r2SCAN gives Se for Ge in plane 1 (site 7, with 3 Ti, 2 Ge and 1 Si as neighbours) at a contact of amorphous Ti0.50(Si,Ge)0.50 on Si0.5Ge0.5, wide sample 3 a dopant-induced volume change ΔV of 2.49 Å3, a residual energy following removal of the dopant impurity of 0.00080 eV and a magnitude of the volume change remaining once the dopant is removed of 0.014 Å3.

HSE06 + spin-orbit coupling predicts that B for Si in plane 4 (site 1, with 4 Si as neighbours) at a contact of amorphous Co0.50Si0.50 on Si, sample 3 has a bulk-to-site segregation energy of -0.409 eV and a ΔSBH for electrons of 0.929 eV.

PET-MAD (a learned potential) gives carbon diffusing along Si³⁺–O–Si⁴⁺ bridge 12 (bond angle 141°) in SiO2/Si(110) interface model A strained by -0.1% an E_form vs. the atom in crystalline Si of 4.40 eV and a migration energy barrier of 0.766 eV.

r2SCAN predicts that C_Si in the film at the a-Ti0.50Si0.50/Si interface (sample 11, site 1, neighbors: 6 Ti, 2 Si) has a dopant-induced volume change ΔV of -6.83 Å3, a residual energy following removal of the dopant impurity of 0.00028 eV and a magnitude of the volume change remaining once the dopant is removed of 0.22 Å3.

PET-MAD (a learned potential) predicts that Al hopping along Si¹⁺-Si³⁺-O at a rough Si(001)/SiO2 interface (entry 16: Si-Si 2.34 Å, Si-O-Si 138°) at +1.5% strain with charge +2 has a reaction energy of the hop of -0.656 eV and a migration energy barrier of 0.408 eV.

PET-MAD (a learned potential) predicts that a Σ5(310) grain boundary in Cu with S at interstitial site 1 and C at interstitial site 2 has a grain boundary segregation energy per defect of -0.673 eV, a specific grain-boundary energy of -0.122 J m⁻² and a grain boundary excess volume of 1.26 Å.

r²SCAN (Psi4) gives the insertion of CF(OCH3) into H3Si-PH2 a prereactive complex binding energy of 6.43 kJ mol⁻¹, a barrier to insertion of 32.19 kJ mol⁻¹ and an overall reaction energy of -138.35 kJ mol⁻¹.

MP2 (Psi4) predicts that the insertion of SiHBr into H3Ge-NH2 has a prereactive complex binding energy of 113.89 kJ mol⁻¹, a barrier to insertion of -47.36 kJ mol⁻¹ and an overall reaction energy of -274.27 kJ mol⁻¹.

PET-MAD (a learned potential) predicts that a Σ7(123) molybdenum grain boundary containing an interstitial boron impurity at site 1 has a grain boundary segregation energy per defect of -2.39 eV, a specific grain-boundary energy of -0.315 J m⁻² and a grain boundary excess volume of 0.412 Å.

PET-MAD (a learned potential) gives Si migration along the Si⁰–Si²⁺–O path at the Si(001)/SiO2 interface under -7.0% strain (model A, entry 7, Si–Si = 2.40 Å, ∠Si–O–Si = 136°) an E_form vs. the atom in crystalline Si of 4.06 eV and a migration energy barrier of 0.373 eV.

PET-MAD (a learned potential) gives the Ru (11-23) grain boundary with O at interstitial site 3 a grain boundary segregation energy per defect of -1.75 eV, a specific grain-boundary energy of 0.611 J m⁻² and a grain boundary excess volume of 0.418 Å.

a tunnelling model on r²SCAN (VASP, relaxed, force limit: 0.01) gives Ga for Si in plane 1 (site 1, with 1 Ge and 3 Si as neighbours) at a contact of amorphous Ti0.33(Si,Ge)0.67 on Si0.5Ge0.5, sample 3 a log₁₀[ρc/(Ω cm²)] of -9.20.